DFT results

Within DFT-PBE, SnSi3 in P3m1, trigonal (on the lattice of GeSi3) is found to have a density of states at the Fermi level of 0.099 states/eV per atom.
Within rSCAN, AuIn2 in P-3m1 is found to have a density of states at the Fermi level of 0.364 states/eV per atom.
Rb4Cs in C2/m, monoclinic was studied in RPBE (remark: doubtful), where its density of states at the Fermi level equals 0.885 states/eV per atom.
Within DFT-PBEsol, YGe2 in P6/mmm is found to have a density of states at the Fermi level of 0.460 states/eV per atom and a mean Fermi velocity of 7.190 10⁵ m/s.
BiVSe4 in P-6m2 was studied in optB88-vdW, where its density of states at the Fermi level equals 0.444 states/eV per atom, its spin polarisation near the Fermi level equals 21.02 % and its largest spin moment on one atom equals 1.220 μB.
NbTiO4 in Cmmm, orthorhombic was studied in DFT-r2SCAN, where its density of states at the Fermi level equals 0.598 states/eV per atom.
Within DFT-PBE, PtPdGeSi in Pmn21 (on the lattice of PtNiGeSi) is found to have a density of states at the Fermi level of 0.256 states/eV per atom.
Within DFT (LDA), TaBiPb2O6 in P4/mmm, tetragonal is found to have a density of states at the Fermi level of 0.199 states/eV per atom.
HgMoTa2 in Fm-3m, cubic (at 8 GPa) was studied in DFT-PBE (remark: doubtful), where its density of states at the Fermi level equals 0.239 states/eV per atom and its mean Fermi velocity equals 2.399 10⁵ m/s.
CaAu5 in F-43m was studied in PW91 (remark: doubtful: the k-mesh, or the interpolation on it, may be too coarse), where its density of states at the Fermi level equals 0.306 states/eV per atom.
TiHfN in Pmn21, orthorhombic was studied in DFT-r2SCAN, where its density of states at the Fermi level equals 0.436 states/eV per atom.
MoVSi2 in Cmmm (on the lattice of TiVSi2) was studied in DFT-PBE, where its density of states at the Fermi level equals 0.830 states/eV per atom and its mean Fermi velocity equals 4.653 10⁵ m/s.